Simulation summary

- single Cr adatom on clean InP(110): r2SCAN+rVV10 (remark: this method missed its lab check on metal adatoms; one such structure, met by chance) E_ads (free-atom reference) after it has entered or rearranged the surface -2.683 eV
- c-BN, substitutional Be on the B site adjacent to a N-site vacancy, charge +1, spin 1/2, about C3v symmetry, nucleus: B with 4 N at 1.55 to 1.57 Å, 2.57 Å from the atom with the most spin, mean of 3 alike, the higher in isotropic coupling's size of 2 such: HSE06 (remark: in a test radical the isotropic part was over 25% off the all-electron value) smallest-magnitude principal value of the ¹¹B hyperfine tensor 2.55 MHz, principal ¹¹B hyperfine coupling constant with the second-largest absolute value 2.56 MHz, principal ¹¹B hyperfine coupling constant with the largest absolute value 4.75 MHz, core polarisation term of the ¹¹B isotropic HFCC -0.18 MHz
- gaseous Se(tBu)2, name: bis(tert-butyl)selenium: ωB97X-D3(BJ) zero-point energy EZP 6.695 eV
- TiSi2 (space group Fddd), substitutional Ca on the Ti site, chemical-potential range limited by precipitation of the pure elements or by vacancies forming spontaneously, without other compounds as competing phases: RPBE on r2SCAN geometries (remark: not checked against measurements) solution energy of Ca under Ti-rich conditions, relative to bulk Ca 3.52 eV, solution energy of Ca under Si-rich conditions, relative to bulk Ca 1.97 eV
- AlN(10-10), with one F on each top Al and one H on each top N, surface Al atom (bonded to 3 N, and to Cl of the adsorbate; 1.5 Å below the adsorbate-free surface's top heavy atom) beside reacted BCl3 (split into BCl2F (with F from the slab, with no bond to the surface) and Cl (on Al)), θ = 1.08 nm⁻²: HSE06 ΔSCF on r2SCAN+rVV10 geometries (remark: its lab check passed, but had no case like this; its calibration, in a metal, may not carry over; other products may be lower) Al 2p3/2 BE (vs. E_vac of the adsorbate-free surface, one-point calibration to experiment) 80.34 eV
- beta-Ga2O3 (space group C2/m), substitutional W on the Ga site, charge 0, spin 3/2, on the Ga site with 6 O at a mean 2.00 Å, about Cs symmetry, nucleus: Ga with 4 O at 1.82 to 1.86 Å, 3.4 Å from the atom with the most spin, mean of 2 alike: r2SCAN on HSE06 geometries (remark: the isotropic part lacks core polarization; in a test radical the isotropic part was over 25% off the all-electron value) isotropic hyperfine parameter a(⁶⁹Ga) 35.2 MHz, ⁶⁹Ga anisotropic hyperfine parameter b (A∥ = a + 2b) 0.96 MHz
- amorphous oxide with a metal composition of In:Ga:Zn = 1:1:4, O atom (bonded to 1 In, 1 Ga and 2 Zn at 1.89 to 2.14 Å), no defects, quench #5: LAK on r2SCAN geometries (remark: such values missed their lab check; a learned potential made the glass) NQCC C_Q for ¹⁷O 3.59 MHz
- bare monoclinic ZrO2(-111), reaction TiCl4 → TiCl3* + Cl* (dissociative adsorption), 1.33 nm² cell: r2SCAN+rVV10 (remark: not checked against measurements) ΔE_ads of the pre-reaction complex (negative when bound) -3.05 eV, reaction energy relative to the separated reactants -3.02 eV, reaction energy from infinitely separated reactants to the product, best site found -3.11 eV
- OH-terminated MgO(111) with a bridging OH density of 13.1 nm⁻², surface O atom (bonded to H and 3 Mg, and to Zn of the adsorbate; donating an H bond to O; 0.2 Å above the adsorbate-free surface's top heavy atom) beside intact adsorbed ZnEt2, θ = 1.09 nm⁻²: PBEsol ΔSCF on r2SCAN+rVV10 geometries (remark: its lab check passed, but had no case like this) O 1s BE (vs. E_vac of the adsorbate-free surface, one-point calibration to experiment) 534.23 eV, O 1s BE shift from the substrate signal 1.87 eV
- perovskite CaTiO3 supercell of 8 formula units with 2 Ti replaced by In and 1 O removed, lowest-energy config. found, stress = 0, SG P1, pseudocubic a ≤ b ≤ c: LDA (remark: not checked against measurements) cell parameter a 3.800 Å, unit-cell dimension b 3.826 Å, c 3.842 Å, formula-unit volume 55.84 Å^3, mean interoctahedral B–X–B bond angle 149.4 deg, maximum lattice angle deviation from 90° 1.6 deg
- wurtzite GaN (space group P6_3mc), substitutional B on the Ga site adjacent to substitutional Mg on the Ga site, lowest-energy configuration for each charge state: HSE06 (remark: not checked against measurements) V_rel (q = -1, EF = VBM) -10.4 Å^3, relaxation volume ΔV_rel of the -1 charge state, Fermi energy at the conduction band edge -16.5 Å^3, strain derivative of the defect formation energy, dE_f/dε, for biaxial tension in the (001) plane, q = -1, EF at the VBM 205 meV/%, dE_f/dε for uniaxial stress ∥ [100] (ε > 0 in tension, q = -1, EF = E_VBM, min. over orientations) 54 meV/%, max. dE_f/dε over orientations (uniaxial stress ∥ [100], tensile ε > 0, q = -1, EF = E_VBM) 81 meV/%
- dissociation of adsorbed CH2CCH into adsorbed CHCCH and H on Ir(100): optB88-vdW//rev-vdW-DF2 (remark: not checked against measurements) reaction energy at infinite separation of the adsorbed species 0.42 eV
- the reaction CH3CH(C)NCHCNC(CH2)CH2* + O* → CH3CH(C)NCHCNC(CH)CH2* + OH* on Ni(111): rev-vdW-DF2 (remark: not checked against measurements) reaction energy at infinite separation of the adsorbed species 0.65 eV
- YAG (Y3Al5O12) (space group Ia-3d), Ni in an interstitial position, chemical potentials referenced to the elemental phases: rev-vdW-DF2 with HSE06 band edges (remark: a lower state may be missing; not checked against measurements) formation energy (EF = Eg/2) 4.38 eV, q minimizing the formation energy E_f(q) at EF = Eg/2 above the VBM 1 e
- α-cristobalite SiO2(101) with 4.9 single silanols per nm², reaction O-AlMe2* + MeOH → O-AlMe(OMe)* + CH4 (co-reactant's ligand exchange; following O-H* + AlMe3 → O-AlMe2* + CH4; the grafted Al is bonded to one O and one OH of the surface), 1.63 nm² cell: rev-vdW-DF2//r2SCAN+rVV10 (remark: r2SCAN+rVV10 missed its lab check on barriers) forward barrier from the adsorbed state 0.81 eV, energy of the transition state with respect to the infinitely separated reactants -0.17 eV, reverse barrier from the adsorbed products 1.12 eV
- heavily vanadium-doped ZnO (P63mc, 2.78% of the zinc replaced, 1.2×10²¹ dopant atoms/cm³), periodic dopants in charge state q = 0, undoped lattice parameters from r2SCAN, w/o SOC: HSE06 on r2SCAN geometries (remark: not checked against measurements) EF − EC (undoped host with the same number of electrons in jellium) 1.214 eV
- EtCp adsorbed on Al/Ru-terminated RuAl(110): r2SCAN+rVV10//rev-vdW-DF2 (remark: the same calculation in rev-vdW-DF2 missed its lab check; the slab's lower magnetic state isn't used) ΔE_form (ref. CH4(g) and H2(g)) 5.86 eV
- reaction Cu(hfac)(vtms)(g) + 4 O2(g) + 5/3 NH3(g) → Cu(s) + vtms(g) + 5 CO2(g) + 5/6 N2(g) + 6 HF(g), hfac: hexafluoroacetylacetonate, vtms: vinyltrimethylsilane, SiC5H12: rev-vdW-DF2 (remark: this method missed its lab check, putting depositions too far uphill) ΔE_rxn (electronic) -17.86 eV, reaction free energy at 200 °C with each gas at 1 bar -22.39 eV, reaction free energy at 300 °C with each gas at 1 bar -23.27 eV, reaction free energy at 400 °C with each gas at 1 bar -24.16 eV
- monoclinic HfO2 (space group P21/c), Si on Hf's site next to W on Hf's site, charge -1, spin 1/2, about C1 symmetry, nucleus: O with 1 Si at 1.70 Å and 2 Hf at 2.13 Å, 5.72 Å from the atom with the most spin: DD-PBE0 on HSE06 geometries (remark: may be spin-contaminated) Fermi contact hyperfine coupling a_iso of ¹⁷O 31.8 MHz, ¹⁷O anisotropic HFCC A_aniso (A∥ = A_iso + 2A_aniso) 7.74 MHz, ¹⁷O quadrupole coupling constant 2.61 MHz, Voronoi atomic spin population ρ -0.046 electrons
- bare 4H-SiC(11-20), C atom (in C2H3O2; bonded to 3 H and C) of reacted acetic acid (split into C2H3O2 (on C and Si) and H (on C)), coverage 0.93 per nm²: r2SCAN ΔSCF on r2SCAN+rVV10 geometries (remark: other products may be lower) C 1s BE (vs. E_vac of the adsorbate-free surface, one-point calibration to experiment) 289.77 eV, C 1s BE shift from the substrate signal 1.97 eV, initial-state contribution to the C 1s core-level shift relative to the substrate peak 0.20 eV, C 1s final-state shift vs. the substrate line 1.77 eV
- Si(100)-(2×1), with one H on each dimer atom, gain peak (mostly the antisymmetric deformation of CH3 bonded to C) in the infrared difference spectrum (after less before, reacting groups only, field normal to the surface, 20 cm-1 line width) of the step Si-H* + Hf(NEtMe)4 → Si-NEtMe* + HfH(NEtMe)3, 1.2 nm² cell: r2SCAN+rVV10 (remark: not checked against measurements; the product may have lower forms) IR intensity gained per cell (single-line equivalent at equal height) 5.0 km/mol
- reaction 2 Ni(iPr-dad)2(g) + 3 [Al(CH3)2Cl]2(g) → Ni2Al3(s) + 3/2 AlCl3(g) + 3/2 AlCl(g) + 12 CH3CCH(g) + 8 HCN(g) + 22 H2(g), iPr-dad: 1,4-diisopropyl-1,4-diazabutadiene: RPBE//rev-vdW-DF2 (remark: this method missed its lab check, putting depositions too far uphill) ΔE_rxn (electronic) 40.71 eV, reaction free energy at 200 °C with each gas at 1 bar 7.30 eV, reaction free energy at 300 °C with each gas at 1 bar 1.58 eV, reaction free energy at 400 °C with each gas at 1 bar -4.16 eV
- zinc-blende GaP (space group F-43m), Zn on Ga's site next to a vacancy of P, charge +1, spin 1/2, about C3v symmetry, nucleus: P with 4 Ga at 2.36 Å, 5.79 Å from the atom with the most spin, mean of 6 alike: HSE06 (remark: this charge is never the stable one; the isotropic part lacks core polarization) ³¹P principal hyperfine coupling constant (smallest in magnitude) 14.4 MHz, intermediate-magnitude principal value of the ³¹P hyperfine tensor 15.1 MHz, ³¹P A-tensor principal component of greatest magnitude 18.6 MHz
- V_Ga near the interface of SiO2 on the polar faces of Al0.25Ga0.75N, 5.8 Å from interface 1 toward the Al0.25Ga0.75N bulk, metal-polar (0001) Al0.25Ga0.75N/SiO2 boundary, bonds to 4 N: TASK (remark: one site in one model; not converged with the cell's size; an unsure charge correction; the same calculation in HSE06 missed its lab check) energy of the -1/-2 transition level relative to the valence-band edge of Al0.25Ga0.75N 1.45 eV, energy of the -2/-3 transition level relative to the valence-band edge of Al0.25Ga0.75N 1.80 eV
- TaN(001)/a-Al2O3/TaN(001) (+4.8 O/nm²), O atom (bonded to 1 Si at 1.69 Å, 1 Al at 1.84 Å and 1 Ta at 2.23 Å; bonded to the added Si; 2.1 Å into the amorphous Al2O3 from the electrode's outer plane) at Si on Al's site (2.9 Å into the amorphous Al2O3 from the electrode's outer plane) in a stack: LAK ΔSCF on r2SCAN geometries (remark: atoms' shifts narrowly missed their lab check; one small model of the interface; the stack has a lower, rebuilt form) change in the same atom's O 1s binding energy on introducing the defect 0.92 eV
- third transition state in the aqueous cleavage of the Ge-Ge bond of Ge(GeH3)(OH)2-GeH3 (a cluster model of germanium) by F⁻, 6 further explicit waters, etchant at 1 mol/L, associative path; at this point: H transfer: B3LYP-D4/C-PCM d(Ge–Ge) for the bond to the leaving group 4.092 Å, magnitude of the imaginary frequency ν‡ 1417 1/cm
- Co (space group P6_3/mmc), substrate-free layer, 1.84 nm thick, parallel to the (11-20) plane, 15 atomic layers thick, [0001] transport at 300 K, states projected onto atom-centered spheres: PBEsol (remark: a lower magnetic state may have been missed) layer-resolved ballistic conductance fraction (layer 13 from the top) 6.8 %, layer-resolved ballistic conductance fraction (layer 14 from the top) 5.9 %, layer-resolved ballistic conductance fraction (layer 15 from the top) 5.8 %
- the reaction Co(CH3CH(CH3)NCHCNCH(CH3)CH3)(iPr-dad)* → Co(iPr-dad)* + CH3CH(CH3)NCHCNCH(CH3)CH3* on Co/Si-terminated CoSi2(110), iPr-dad: 1,4-diisopropyl-1,4-diazabutadiene: optB88-vdW//rev-vdW-DF2 (remark: this method puts whole depositions too far uphill) reaction energy at infinite separation of the adsorbed species -2.01 eV
- interstitial H near the interface of SiO2 on Si(111), 2.0 Å into the amorphous SiO2 from interface 1, bonded to 1 O at charge +1, bonded to 1 Si at charge -1, Fermi level at the VBM of Si, against H2 molecules: HSE06 (remark: one site in one model; its rebonding leaves an atom further out short of a bond; the defect moves or rebonds away from this site; not checked against measurements) E^f (q = 0) 1.15 eV
- a-Si3N4 with 4.3 F/nm² and 4.3 NH/nm², Br atom (no bond to the surface; accepting 2 H bonds from N) of reacted HBr (split into Br (with no bond to the surface) and H (on N)), θ = 0.86 nm⁻²: HSE06 ΔSCF on r2SCAN+rVV10 geometries (remark: its lab check passed, but had no case like this; one small patch, and a learned potential made the glass; the surface is metastable, as it has a lower form; other products may be lower) Br 3d5/2 BE (vs. E_vac of the adsorbate-free surface, one-point calibration to experiment) 71.94 eV
- amorphous oxide with a metal composition of In:Ga:Zn = 2:1:1, O vacancy holding one H (charge 0; as H on metal; the missing O was bonded to 2 In and 1 Ga; nearest metals In at 1.7 Å, Ga at 2.0 Å, In at 2.2 Å, Zn at 3.8 Å and In at 3.9 Å): HSE06 on r2SCAN geometries (remark: not checked against measurements; a learned potential made the glass; it may ionize in a larger cell; this form is never the stable one in HSE06) rms EPR linewidth ΔB_rms (whole pattern, In, Ga and H hyperfine structure) 318.5 mT, second-moment width √M2 of the full In, Ga and H ESR hyperfine envelope omitting the nucleus with the largest share of M2 201.3 mT, spin PR (fraction of the ~170-atom supercell) 0.050
- HfZrO4 (space group Pc), substitutional Ti on the Hf site, net spin moment: 1 μB for charge +1, 0 μB for charge 0: DD-r2SCAN (remark: the same atoms are lower as another defect; the host also self-traps holes; such values missed their lab check) E_abs for hole photoemission to the valence band from q = +1 (vertical) 2.33 eV